Calculated properties

| compound | system | functional | zero-point correction to the activation barrier (from the adsorbed state) [eV] | zero-point correction to the transition-state energy (relative to the separated reactants) [eV] | zero-point correction to the adsorption energy before reaction [eV] | zero-point correction to the reaction energy (from the separated reactants to the separated products) [eV] |
|---|---|---|---|---|---|---|
| OH-terminated α-cristobalite SiO2(101) with 4.9 OH nm⁻² as single silanols | reaction O-Si(SiCl3)Cl(OH)* + H2O → O-Si(SiCl3)(OH)2* + HCl (co-reactant's ligand exchange; following O-H* + Si2Cl6 → O-Si(SiCl3)Cl2* + HCl and then O-Si(SiCl3)Cl2* + H2O → O-Si(SiCl3)Cl(OH)* + HCl; the grafted Si is bonded to one O of the surface; SiCl3 = trichlorosilyl), 1.63 nm² cell | r²SCAN+rVV10 | -0.07 | 0.04 | 0.11 | -0.04 |